Formula & Space group & Case & Method & Remark & Principal ⁷⁵As hyperfine value (smallest in size) [MHz] & Principal ⁷⁵As hyperfine value (middle in size) [MHz] & Principal ⁷⁵As hyperfine value (largest in size) [MHz] \\
\hline
zinc-blende GaAs & F-43m & C on As's site next to a vacancy of As, charge +1, spin 1/2, about Cs symmetry, nucleus: As with 4 Ga at 2.45 to 2.48 Å, 2.45 Å from the atom with the most spin, mean of 2 alike & HSE06 & this charge is never the stable one; the isotropic part lacks core polarization; in a test radical the isotropic part was over 25% off the all-electron value & 14.8 & 18.2 & 44.8 \\
4H-SiC & P63mc & As on Si's site next to Cl on C's site, 4H polytype, charge -1, spin 1/2, on the hexagonal site of C and the hexagonal site of Si, about C1 symmetry, nucleus: As with 3 C at 1.91 Å and 3 Si at 2.52 to 2.53 Å, part of the defect, 4.18 Å from the atom with the most spin & HSE06 & the isotropic part lacks core polarization; in a test radical the isotropic part was over 25% off the all-electron value & -0.96 & -1.02 & -1.09 \\